Computed values

HSE06 predicts that carbon in an interstitial position in monoclinic zirconia [P2₁/c, no. 14] (spin-polarized, total moment 0 μB at charge state +4 and 1 μB at charge state +3, not the lowest-energy structure but a metastable one at charge state +3) (remark: one charge is never the lowest (negative U)) has a total mass-weighted distortion ΔQ (+4/+3) of 2.41 amu^½ Å and a largest shift in atomic position between the relaxed +4 and +3 charge states of 0.28 Å.